Computed values

compound  symmetry  case  functional  remark  defect formation energy [eV]
TaNb2MoS8  Cm  neutral tantalum-on-niobium antisite defect (site 2 of 2), 24-atom cell, chemical potentials of the pure elements  HSE06+D3(BJ)  doubtful: it includes the strain energy of another functional's geometry  -0.1
MgCrP2O7  C2  neutral O vacancy (site 4 of 4), 33-atom cell, from the pure elements  DFT (PBEsol)  -  4.2